First-principles data

1. C16H12MnN2O4 [P-1, triclinic]: r2SCAN+rVV10 N 2p orbital occupancy per atom 3.3, DOS-weighted average of E − E_VBM over occupied N 2p states -5.16 eV, H 1s orbital occupancy per atom 0.6, DOS-weighted average of E − E_VBM over occupied H 1s states -7.00 eV, Mn 3d orbital occupancy per atom 5.2, DOS-weighted average of E − E_VBM over occupied Mn 3d states -1.70 eV